Compound & Case & Functional & Isotropic ¹⁷O hyperfine coupling a [MHz] & Axial ¹⁷O hyperfine coupling b (A∥ = a + 2b) [MHz] & Quadrupole coupling eQVzz/h of ¹⁷O [MHz] & Field-gradient asymmetry η & Net spin on the atom (in its Voronoi cell) [electrons] & Net s spin on the atom (in its PAW sphere) [electrons] \\
\hline
baddeleyite-type HfO2 & Y–Cu complex (Y_Hf–Cu_i), charge +1, spin 1/2, about C1 symmetry, nucleus: O with 1 Cu at 1.91 Å, 2 Hf at 2.10 to 2.18 Å and 1 Y at 2.26 Å, 1.91 Å from the atom with the most spin & hybrid DFT (HSE06) & -39.4 & -16.3 & -3.86 & 0.49 & 0.090 & 0.005 \\